* (310) CuAl2-type Ta₂Ni surface [I4/mcm], no spin: DFT (r2SCAN) work function 4.16 eV
* (130) Ti₄ZnGa₅ surface [P4/m]: DFT (r2SCAN) work function 4.09 eV
* Sc3Ni3Al [Cmcm], (021) surface, no spin: DFT (r2SCAN) work function 3.20 eV
* B2 ScIr [Pm-3m], (110) surface: DFT (r2SCAN) work function 4.18 eV
* (210) RuSn surface [P2₁3]: DFT (r2SCAN) work function 4.62 eV
* (100) MnFeP₂ surface [Pmc2₁]: DFT (r2SCAN) work function 5.07 eV
* V7W2Mo2 [C2/m], (132) surface: DFT (r2SCAN) work function 4.01 eV
* (110) B2 MnRh surface: DFT (r2SCAN) work function 4.57 eV